According to SevenNet-l3i5 (machine-learned potential), NiAg7 in Fm-3m has a bulk modulus B of 113 GPa.
According to DFT-LDA, AlB2-type TiB2 in P6/mmm (-2.25% strain applied along the [11-20] axis) has a density of electronic states g(E) within roughly 0.2 eV on either side of the Fermi level of 0.126 states/eV per atom, a strain energy of 9.108 meV/atom and a uniaxial normal stress (compression negative) of -16.06 GPa.
At the PBEsol+D3(BJ) level, ordered ZnS0.8Te0.2 in R3m shows a volume per atom of 20.7 Å³ per atom.
At the r2SCAN meta-GGA level, SnPb5SiO8 in Imm2 (remark: doubtful: the cell and its end members may not have kept one structure) shows a ΔH_mix relative to Sn6SiO8 (F-43m) and Pb6SiO8 (F-43m) of -7.345 meV/atom.